Formula & Symmetry & Case & Method & Remark & Result \\
\hline
rhombohedral YNiAuZn & R3m, #160 & +1.5% biaxial strain in the (0001) plane & r2SCAN+SOC & - & average DOS within approximately ±0.2 eV of the Fermi level 0.536 states/eV per atom; average band velocity magnitude at E$_{F}$ 5.388 10⁵ m/s; strain energy per atom 4.056 meV per atom; mean in-plane stress (negative in compression) 2.342 GPa \\
Mg2Ir2Al & Immm & - & DFT (PBEsol) & - & lowest optical phonon frequency at Γ (imaginary shown as negative) 83.95 cm-1; e-ph coupling constant 0.212; electronic MFP λ$_{e}$ (T = 300 K) 14.30 nm \\
rhombohedral CaZn$_{3}$SeTe$_{3}$ & R3m, #160 & +0.8% biaxial strain in the (0001) plane & r2SCAN+D3(BJ)-ATM & - & mean clamped-ion dielectric constant 6.552; directionally averaged long-wavelength refractive index 2.560 \\
tetragonal Mg$_{4}$ZnO$_{5}$ & I4/m, #87 & - & r2SCAN meta-GGA & doubtful & hole conductivity effective mass (directional harmonic mean) 2.272 mₑ \\